| Formula | Space group | Functional | Result |
|---|---|---|---|
| monoclinic ScGa2InO6 | Cm, monoclinic | DFT-PBE | calculated density 5.324 g/cm3; average distance from each atom to its closest neighbor 1.962 angstrom; average distance from Sc to its 6 nearest neighbors 2.142 angstrom |
| MgGeO2 | P21/m | DFT-PBE | calculated density 3.799 g/cm3; average distance from each atom to its closest neighbor 1.943 angstrom; lattice parameter along the a axis 4.780 angstrom; b lattice parameter 3.192 angstrom; lattice parameter c 7.463 angstrom; interaxial angle β in the conventional cell 98.22 degrees |
| triclinic Mo2NbTaO8 | P-1, triclinic | DFT-PBE | calculated density 7.527 g/cm3; average distance from each atom to its closest neighbor 2.033 angstrom; lattice parameter along the a axis 5.071 angstrom; b lattice parameter 5.071 angstrom; lattice parameter c 5.096 angstrom; average distance from Ta to its 6 nearest neighbors 2.030 angstrom |
| Ag2TiWO6 | R3 | DFT-PBE | calculated density 7.498 g/cm3; average distance from each atom to its closest neighbor 1.974 angstrom; lattice parameter along the a axis 5.501 angstrom; lattice parameter c 13.78 angstrom; average distance from Ag to its 6 nearest neighbors 2.577 angstrom |
| trigonal Al3Ga3As3SbP2 | P31m, trigonal | DFT-r2SCAN | calculated density 4.232 g/cm3; average distance from each atom to its closest neighbor 2.425 angstrom; lattice parameter along the a axis 6.930 angstrom; lattice parameter c 6.591 angstrom; average distance from Sb to its 4 nearest neighbors 2.636 angstrom; average distance from P to its 4 nearest neighbors 2.379 angstrom |
| monoclinic Al3P2As | Cm, monoclinic | DFT-PBE | calculated density 2.768 g/cm3; average distance from each atom to its closest neighbor 2.401 angstrom; lattice parameter along the a axis 20.51 angstrom; b lattice parameter 3.951 angstrom; lattice parameter c 6.839 angstrom; interaxial angle β in the conventional cell 109.4 degrees |
| triclinic TeSe5 | P1, triclinic | DFT-PBE | calculated density 4.762 g/cm3; average distance from each atom to its closest neighbor 2.446 angstrom; lattice parameter along the a axis 4.517 angstrom; b lattice parameter 6.828 angstrom; lattice parameter c 6.848 angstrom; average distance from Te to its 2 nearest neighbors 2.609 angstrom |
| monoclinic Li4As3PSe8 | Cm, monoclinic | DFT-PBEsol | calculated density 4.689 g/cm3; average distance from each atom to its closest neighbor 2.447 angstrom; lattice parameter along the a axis 13.12 angstrom; b lattice parameter 7.647 angstrom; lattice parameter c 7.641 angstrom; interaxial angle β in the conventional cell 122.3 degrees |
| trigonal Sn3Si5Ge4 | P31m, trigonal | DFT-PBEsol | calculated density 4.467 g/cm3; average distance from each atom to its closest neighbor 2.466 angstrom; lattice parameter along the a axis 7.073 angstrom; lattice parameter c 6.754 angstrom; average distance from Ge to its 4 nearest neighbors 2.486 angstrom; average distance from Si to its 4 nearest neighbors 2.505 angstrom |
| rhombohedral HgMgSi2S6 | R3, rhombohedral | DFT-PBEsol | calculated density 4.253 g/cm3; average distance from each atom to its closest neighbor 2.330 angstrom; lattice parameter along the a axis 6.061 angstrom; lattice parameter c 17.43 angstrom; average distance from S to its 2 nearest neighbors 2.313 angstrom |
| monoclinic Ta3AsP2 | Cm, monoclinic | DFT-PBEsol | calculated density 11.76 g/cm3; average distance from each atom to its closest neighbor 2.522 angstrom; lattice parameter along the a axis 11.86 angstrom; b lattice parameter 3.348 angstrom; lattice parameter c 10.07 angstrom; interaxial angle β in the conventional cell 106.3 degrees |
| orthorhombic Ta2ScLaO8 | C222, orthorhombic | DFT-PBEsol | calculated density 6.314 g/cm3; average distance from each atom to its closest neighbor 2.010 angstrom; lattice parameter along the a axis 5.570 angstrom; b lattice parameter 11.45 angstrom; lattice parameter c 5.557 angstrom; average distance from Sc to its 6 nearest neighbors 2.256 angstrom |